DFT results

HSE06 hybrid DFT run on tetragonal ordered Mg0.5Zn0.5O (space group P4/mmm, #123) (remark: doubtful: it includes the strain energy of another functional's geometry) finished: alloy formation enthalpy from the Fm-3m parent compounds MgO and ZnO = -3.807 meV atom⁻¹
DFT-LDA run on Mg3ZnO4 (space group Pm-3m) finished: alloy formation enthalpy from the Fm-3m parent compounds MgO and ZnO = -6.885 meV atom⁻¹